Simulation summary

Crystal & Space group & Case & Theory & Result \\
\hline
HfAu4Zn & Cmmm & - & PBEsol & B0 161 GPa \\
In3Al2P2As3 & R3m & +1% biaxial strain in the (0001) plane & LDA & volume per atom 24.7 Å^3/atom \\